Calculated properties

At the PBE level, NaCl-type TlBr (001) (10.2 Å thick) shows a CBM depth below vacuum of 2.89 eV.

According to HSE06@PBE, a thin film exposing the (001) face of PbSe (film thickness ~9 Å) has a CBM depth below vacuum of 3.50 eV.

At the r2SCAN+rVV10 level, ordered Mg₀.₈Zn₀.₂O (100) (C2/m) (8.6 Å thick) shows a CBM depth below vacuum of 4.03 eV.

At the HSE06@PBE level, zincblende BP (110) (11.2 Å thick) shows a CBM depth below vacuum of 4.97 eV.